DFT results

HfZrO4 in Pc, La on Hf's site next to W on Hf's site, polar orthorhombic phase, Hf and Zr in alternate (001) planes, charge -1, spin 1, about C1 symmetry, nucleus: Zr with 7 O at 2.03 to 2.26 Å, 3.45 Å from the atom with the most spin / HSE (remark: not checked against measurements) / ⁹¹Zr nuclear quadrupole coupling constant (NQCC): 20.9 MHz / EFG asymmetry (V<sub>xx</sub> − V<sub>yy</sub>)/V<sub>zz</sub>: 0.66
monoclinic zirconia in P2<sub>1</sub>/c, niobium-scandium pair (NbZr–ScZr), charge +1, spin 1/2, about C1 symmetry, nucleus: Zr with 7 O at 2.04 to 2.27 Å, 2.18 Å from the atom with the most spin / HSE (remark: a lower, rearranged state exists; the sign means little, as η is near 1) / ⁹¹Zr nuclear quadrupole coupling constant (NQCC): 11.8 MHz / EFG asymmetry (V<sub>xx</sub> − V<sub>yy</sub>)/V<sub>zz</sub>: 0.95